First-principles data

## monoclinic Al2As5Ga2In (Cm), biaxially strained by +2.4% in the (010) plane
DFT-HSE06 results
volume per atom: 24.8 Å³/atom

## monoclinic PdSi2Zr2 (C2/m)
WC results
average DOS within approximately ±0.4 eV of the Fermi level: 0.615 states/eV per atom

## Pd10ZnAg (C2/m)
MACE-MPA-0 (machine-learned potential) results
remark: without LO-TO splitting
highest-frequency Γ mode without LO–TO splitting: 201 cm⁻¹

## rhombohedral HfSe6Ti2 (R-3)
rVV10 results
volume per atom: 23.6 Å³/atom